compound  case  functional  remark  Cl–W bond length [Å]  smallest r(Cl–Mo) to a substrate atom [Å]  d_max(Cl–Mo) to the surface [Å]  height z (z = 0 at the top heavy atom of the adsorbate-free surface) [Å]
bare Mo(110) slab  Cl atom (bonded to W, and to 3 Mo of the surface; one of 2 alike) of intact adsorbed WOCl4, at a coverage of 0.89/nm²  r2SCAN+rVV10  partly dissociated, with a bond stretched by over 18%; at best metastable, as a reacted form is lower  2.55  2.60  2.75  2.2